Crystal  System  Method  Length of the shortest hafnium–oxygen bond [Å]  Largest bond length d(Hf–O) [Å]
hydroxyl-terminated monoclinic HfO2 (-111) (terminal OH: 2.3 nm⁻², bridging OH: 2.3 nm⁻², H2O: 2.3 nm⁻²)  surface Hf atom (bonded to 7 O; 2.6 Å below the surface's top heavy atom; one of 9 alike)  r2SCAN+rVV10  2.02  2.22